When the recoil ejection of C from the surface of 4H-SiC(0001), with one H on each top Si atom (kick 50° from the outward normal at a random open azimuth to the C atom, which has 4 C-Si bonds to the surface and lies 2.10 Å below the highest atom, 0.98 nm² cell at 0 K, one trajectory after a recoil of 21.06 eV) is calculated with r2SCAN molecular dynamics, the max. C restoring force is 6.40 eV/Å, the vertical rise Δz of C at maximum force is 0.40 Å, the outgoing angle θ_out measured from the normal as the C gets clear of the surface is 34 deg, the lateral KE of the ejected C as it comes clear is 0.40 eV, the instantaneous kinetic energy of the substrate atoms as the C breaks clear is 3.02 eV and the maximum substrate atom displacement at the moment of C escape is 1.56 Å.